| crystal | symmetry | system | theory | remark | result |
|---|---|---|---|---|---|
| theta-Al2O3 | C2/m | Mg on Al's site, charge 0, spin 1/2, on the Al site with 6 O at a mean 1.93 Å, about C1 symmetry, nucleus: O with 2 Al at 1.72 to 1.73 Å and 1 Mg at 1.96 Å, 2.85 Å from the atom with the most spin | DD-PBE0 on HSE06 geometries | HSE06, which gave the structure, may spread the hole too far | a_iso(¹⁷O) -5.26 MHz; ¹⁷O anisotropic hfi parameter (A∥ − a)/2 -4.48 MHz; ¹⁷O quadrupole coupling constant 3.14 MHz; local spin population from Voronoi analysis 0.023 electrons |
| amorphous InGaZnO4 | - | O atom (bonded to 3 In and 1 Ga; to 2 In and 1 Ga without the defect; 3.87 Å from the defect) at an O vacancy holding one H (charge -1; as H on metal; the missing O was bonded to 1 In, 1 Ga and 1 Zn; nearest metals Zn at 1.7 Å, In at 1.9 Å, Ga at 2.3 Å, Ga at 2.6 Å and Ga at 3.1 Å) | r²SCAN | such values missed their lab check; a learned potential made the glass; it may ionize in a larger cell; metals trap two of the electrons, and in HSE06 such forms are almost never as stable as charge +1 | ¹⁷O quadrupole coupling C_Q (eQV_zz/h) 2.11 MHz; asymmetry parameter η of the electric field gradient tensor 0.18 |